DFT results

1. Ru(0001), with a quarter layer of O in hcp hollows (2×2), N atom (bonded to 2 C, and to Ru of the surface) of intact adsorbed pyridine, coverage 0.99 per nm²: r2SCAN ΔSCF on r2SCAN+rVV10 geometries (remark: its lab check passed, but had no case like this) EB(N 1s) (EF = 0, calibrated to one experimental line) 399.23 eV
2. GaAs in #216, arsenic vacancy in the gallium core of the 90° Shockley partial, Burgers vector 1/6⟨112⟩, line along ⟨110⟩, glide plane (111), core structure: glide set, with the double-period reconstruction, one defect per 16.0 Å of line: r2SCAN meta-GGA (remark: this method missed its lab check in Si; includes the potential of a charged line, which depends on the cell) Eb to the dislocation (Eb > 0 attractive), EF − E_VBM = 0.21 eV 1.62 eV, Eb to the dislocation (Eb > 0 attractive), EF − E_VBM = 0.82 eV 1.25 eV
3. free-standing (101) slab of tetragonal (P42/nmc) ZrO2 with 5 cation layers, orientation given for a 3.6 × 3.6 × 5.2 Å bulk cell, each surface carrying 3 adsorbed H2O per 45 Å²: r2SCAN+rVV10 (remark: not checked against measurements) cation layer 1 effective coordination number (layers numbered from the surface, mean of top and bottom) 5.9, cation layer 2 effective coordination number (layers numbered from the surface, mean of top and bottom) 6.3, cation layer 3 effective coordination number (layers numbered from the surface, mean of top and bottom) 6.5
4. SiClF* → SiF* + Cl* on the Si-terminated (10-11) surface of hexagonal MoSi2: r2SCAN+rVV10//rev-vdW-DF2 (remark: not checked against measurements) energy change of the surface reaction, each species adsorbed on its own -0.44 eV
5. PbHfO3 (perovskite), stress-free R3c crystal, a ≤ b ≤ c along the pseudocubic cell edges: DFT (PBEsol) (remark: the same calculation in r2SCAN+rVV10 missed its lab check; the cell is polar, so this may be a frozen ferroelectric's response) soft-mode wavenumber along a 53 cm-1, frequency of the soft mode polarized along b 53 cm-1, c-axis soft-mode frequency 53 cm-1, relative contribution of the soft mode to the lattice dielectric constant along a 0.31, fraction of the b-axis ionic permittivity due to the soft mode 0.31, soft-mode fraction of the ionic dielectric constant along c 0.32
6. the gas-phase silylation MoO2F2 + SiH4 → MoO2(SiH3)F + HF: ωB97X-D3(BJ) (remark: a species has a lower, rearranged form) d(Mo–Si) of the new bond in the first product 2.55 Å, Mayer bond order of the first product's new molybdenum–silicon bond 0.94, Hirshfeld charge of Mo in the first product 0.88 e
7. O monovacancy close to the am-Al2O3/beta-Ga2O3(-201) heterointerface, 3.1 Å into the amorphous Al2O3 from interface 1, total charge +1, reaction: H in the O vacancy → the vacancy + H on a nearby anion: HSE06 hybrid DFT (remark: one path at one site in one model; the reactants have a lower arrangement; not checked against measurements) forward energy barrier 2.83 eV, reaction energy, ΔE 2.64 eV
8. pristine (100) surface of TiN, reaction MoCl5 → MoCl4* + Cl*, 10 Pa gas pressure, 1.16 nm² cell: transition-state theory on r2SCAN+rVV10 (remark: this method missed its lab check on sticking probabilities; the product can fall back, so it assumes a further step that takes 1 s) log10(r_net / s⁻¹) per site at 150 °C, competing reactions neglected 1.5, log10(r_net / s⁻¹) per site at 250 °C, competing reactions neglected 2.2, log10(r_net / s⁻¹) per site at 350 °C, competing reactions neglected 1.9, log10(r_net / s⁻¹) per site at 450 °C, competing reactions neglected 1.6
9. reaction Cu(dmap)* → Cu* + dmap* on Al-terminated θ-CuAl2(001), dmap: 1-dimethylamino-2-propoxide: harmonic transition-state theory on RPBE//rev-vdW-DF2 (remark: the saddle has no imaginary mode on a rigid slab; the surface itself rearranges) log10 k_fwd (s⁻¹) at 200 °C 8.4, log10 k_fwd (s⁻¹) at 300 °C 9.2, log10 k_fwd (s⁻¹) at 400 °C 9.7
10. aqueous [Ru(C2H3O2)(H2O)5]²⁺, octahedral, doublet, ligand bound by 1 carboxyl O; ligand, in any protonation state: acetate: ωB97M-V/SMD//B3LYP-D4 with 12 explicit outer waters (remark: a structure keeps a stray imaginary mode) total intrinsic atomic orbital (IAO) charge on the outer waters 0.60 e
11. normal spinel MgAl2O4, beryllium-for-aluminum substitution: r2SCAN with HSE06 band edges + a polaron self-interaction correction (remark: such peaks were too low in GaN; this method missed its lab check on levels) PL peak position for radiative electron capture by the 0 charge state 3.50 eV
12. InGaZnO4 in P2/m, Nb on Ga's site, Ga and Zn ordered in rows, charge +2, atom: Zn with 4 O at 1.93 to 2.05 Å, 3.3 Å from the defect: PBEsol ΔSCF on r2SCAN geometries (remark: such values missed their lab check, which had only other elements) Zn 2p XPS chemical shift relative to the defect-free host 0.84 eV
13. diamond cubic Si, magnesium in an interstitial position, charge +2, atom: Si with 4 Si at 2.34 to 2.44 Å and 1 Mg at 2.50 Å, 2.5 Å from the defect: HSE06 ΔSCF on r2SCAN geometries (remark: such values missed their lab check; one k-point can split like atoms by about 0.3 eV; the frozen core may make Si's shifts 10 to 20% too large) Si 2p XPS chemical shift relative to the defect-free host 1.02 eV
14. SiHN(CH3)2 adsorbed on Ru/Si-terminated CsCl-type RuSi(110): rev-vdW-DF2 minimum adsorbate–surface N–Si distance 2.00 Å, minimum adsorbate–surface Si–Ru distance 2.39 Å, minimum Si-Si bond length between adsorbate and surface 2.60 Å, adsorbate C–N bond length 1.48 Å, adsorbate N–Si bond length 1.88 Å, adsorbate Si–H bond length 1.51 Å
15. OH/H-terminated Ge(100)-(2×1) (one of each per dimer, all OH on the same side of the dimer row), N atom (in C6H18HfN3; bonded to 2 C and Hf; one of 3 alike) of the adsorbed product of the step O-H* + Hf(NMe2)4 → O-Hf(NMe2)3* + HNMe2, coverage = 0.78/nm2: r2SCAN+rVV10 (remark: the product may have lower forms) shortest N–C bond length 1.44 Å, max. N-C bond distance 1.45 Å, bond length d(N-Hf) 2.02 Å, perpendicular height above the outermost heavy atom of the adsorbate-free substrate 3.2 Å
16. Ir(acac)(CO)2 adsorbed on Si-terminated IrSi(011) (axes b < a < c), acac: acetylacetonate: RPBE//rev-vdW-DF2 (remark: the same calculation in rev-vdW-DF2 missed its lab check) adsorption energy ΔE_ads (exothermic negative) -0.68 eV, formation energy relative to Ir(s), CH4(g), H2O(g) and H2(g) 9.70 eV
17. 2H polytype of MoS2 (P63/mmc) with nitrogen replacing 6.25% of the sulfur (2.3×10²¹ dopant atoms per cm³), layered bulk, neutral dopants in a periodic supercell, undoped r2SCAN+rVV10 lattice parameters, without SOC: r2SCAN on r2SCAN+rVV10 geometries (remark: not checked against measurements) calculated host bandgap before doping 1.030 eV
18. loss of one Si atom from adsorbed SiOH to the Mo(111) surface, leaving OH* and Si*: harmonic transition-state theory on optB88-vdW//rev-vdW-DF2 (remark: the same calculation in rev-vdW-DF2 missed its lab check on barriers) log10 k_fwd (s⁻¹) at 200 °C 10.8, log10 k_fwd (s⁻¹) at 300 °C 11.2, log10 k_fwd (s⁻¹) at 400 °C 11.5, lg(k_rev/s⁻¹) at 300 °C, site-normalised, unit coverages 6.7
19. amorphous HfO2 with 6.7 OH per nm², reaction O-H* + MoCl5 → O-MoCl4* + HCl at a full inhibitor layer of acetylacetone (enol) (bound by Hacac + OH* → C5H7O2* + H2O; 3.3 per nm²), less one molecule per cell,, 1.19 nm² cell: HSE06-D3(BJ)//r2SCAN+rVV10 (remark: not checked against measurements; one patch of a glass that a learned potential made) apparent barrier (transition state vs. separated reactants) -0.53 eV, change in transition-state energy on inhibition, inhibited minus uninhibited, most favourable site on each surface 1.83 eV, adsorbed-product state energy with respect to the isolated reactants -1.69 eV, net reaction energy with reactants and products at infinite separation -1.63 eV
20. AgSbTe2 in #123, geometry optimized at the r²SCAN level: PBEsol + Boltzmann transport with a constant mean free path (remark: not checked against measurements; without dispersion, so weakly bound layers or chains may lie too far apart; the lattice has imaginary phonons at 295 K in one or more functionals) transverse Lorentz-force magnetoresistance Δρ/ρ (mean over three axes, B × MFP = 100 T nm) 5.6 %, transverse Lorentz-force magnetoresistance Δρ/ρ (mean over three axes, B × MFP = 1000 T nm) 160 %, orbital magnetoresistance with field parallel to current (average of three axes, B times mean free path = 100 T nm) 2.3 %, orbital magnetoresistance with field parallel to current (average of three axes, B times mean free path = 1000 T nm) 43 %
21. gas-phase reaction Co(CH2CHCH2)(CO)3 → Co(CO)3 + CH2CHCH2: ωB97M-V//PBE0-D3(BJ) (remark: not checked against measurements; unsure, as CCSD(T) disagrees) ΔHr(T = 298 K) 208.6 kJ mol⁻¹
22. wurtzite Al0.67Sc0.33N alloyed with Ca and Ti at 2.08% and 2.08% of the cation sites, respectively, cell and ions relaxed to zero stress, single Al30Sc16TiCaN48 SQS cell: r2SCAN+rVV10 average Born effective charge of Al perpendicular to the c axis 2.65 e, mean c-axis Born effective charge of Al 2.77 e, average Born effective charge of Sc perpendicular to the c axis 3.00 e, mean c-axis Born effective charge of Sc 3.27 e, average Born effective charge of Ca perpendicular to the c axis 2.14 e, mean c-axis Born effective charge of Ca 2.11 e
23. Al–Ge co-doped polar o-phase Hf0.5Zr0.5O2 (Pca2_1) with Al on 12.5% and Ge on 6.25% of cation sites, compensated by vacancies on 3.12% of O sites, zero stress, single Hf13Zr13Al4Ge2O62 SQS cell, homogeneous polarization switching with polar and spacer layers interchanged: DFT (PBEsol) (remark: the same calculation in r2SCAN+rVV10 missed its lab check; the polar phase is strongly distorted; another path to the same state is lower; real films switch at far lower fields) forward-switching intrinsic Ec, from the steepest gradient of the energy–polarization path 9.1 MV/cm, intrinsic Ec from the steepest slope of the path (backward) 11.3 MV/cm
24. H interstitial in amorphous Ga-Zn-O (Ga:Zn = 5:1): r2SCAN meta-GGA (remark: a learned potential made the glass; not checked against measurements; leaves out levels buried in the valence band; some of its traps are shallow in r2SCAN, and may ionise in a larger cell) standard deviation over sites of the filled Kohn-Sham defect level (charge -1, as a hydroxyl beside two trapped electrons) 0.44 eV